Computed values

Formula, Symmetry, Functional, Remark, ΔH_mix relative to VIr (P4/mmm) and VCo (P4/mmm) [meV atom⁻¹]
V3CoIr2, C2/m, r2SCAN+rVV10, doubtful: the cell and its end members may not have kept one structure, -4.325